Simulation summary

PBEsol+U run on Pb₃ZrTi₂O₉ (Pmm2), nitrogen atom occupying an oxygen lattice site (NO) (site 2 of 6), with 5.56% nitrogen (remark: doubtful: the moment doesn't fit the electron count, so bands are partly filled on this k-mesh) finished: net spin magnetic moment per cell = 0.812 Bohr magnetons, largest on-site spin moment = 0.511 Bohr magnetons
DFT-PBEsol run on SnSi7C8 (P3m1), In substituting for Si (site 5 of 7), 14.3% In (remark: doubtful) finished: net spin magnetic moment per cell = 0.129 Bohr magnetons, largest on-site spin moment = 0.062 Bohr magnetons
HSE06@PBE run on InGaSSe, magnesium atom occupying an indium lattice site (MgIn) in a sheet, 1 of 9 replaced (remark: doubtful) finished: net spin magnetic moment per cell = 1 Bohr magnetons
DFT-PBEsol run on 3C-SiC, neutral missing carbon atom (VC), supercell of 54 atoms (remark: doubtful: the moment doesn't fit the electron count, so bands are partly filled on this k-mesh) finished: net spin magnetic moment per cell = 0.563 Bohr magnetons, largest on-site spin moment = 0.029 Bohr magnetons
PBE+D3 run on Al₂SeS (P-6m2), neutral missing aluminum atom (VAl) (next to 1 Al and 3 S), biaxially strained by +1.5% in the (0001) plane (ordered-cell indices), supercell of 32 atoms (remark: doubtful) finished: net spin magnetic moment per cell = 1 Bohr magnetons
DFT (LDA) run on Na2CrO4 (Cmcm), Cd substituting for Na (4-fold site), 1 in 12 finished: net spin magnetic moment per cell = 1 Bohr magnetons, largest on-site spin moment = 0.578 Bohr magnetons
DFT (LDA) run on B3 AlP, neutral missing phosphorus atom (VP), supercell of 32 atoms (remark: doubtful: the moment doesn't fit the electron count, so bands are partly filled on this k-mesh) finished: net spin magnetic moment per cell = 0.883 Bohr magnetons, largest on-site spin moment = 0.144 Bohr magnetons
DFT (LDA) run on Li₈BC₇ (C2/m), two solute atoms far from each other finished: net spin magnetic moment per cell = 2 Bohr magnetons, largest on-site spin moment = 0.137 Bohr magnetons
DFT (LDA) run on MgZnO₂ (P3m1), neutral missing zinc atom (VZn), +1.5% biaxial strain in the (0001) plane, 36-atom supercell finished: net spin magnetic moment per cell = 1.999 Bohr magnetons, largest on-site spin moment = 0.212 Bohr magnetons
DFT-PBEsol run on BaNCSCl (P2₁/m), arsenic atom occupying a carbon lattice site (AsC), with 12.5% arsenic finished: net spin magnetic moment per cell = 1 Bohr magnetons, largest on-site spin moment = 0.354 Bohr magnetons
PBE+D4 run on AlN (Fm-3m), C substituting for N, 1 in 16 (remark: doubtful) finished: net spin magnetic moment per cell = 0.269 Bohr magnetons, largest on-site spin moment = 0.052 Bohr magnetons
DFT-PBEsol run on Ba₃Hf₂SnO₉ (P4/mmm), nitrogen atom occupying an oxygen lattice site (NO) (site 2 of 4), with 5.56% nitrogen finished: net spin magnetic moment per cell = 1.002 Bohr magnetons, largest on-site spin moment = 0.509 Bohr magnetons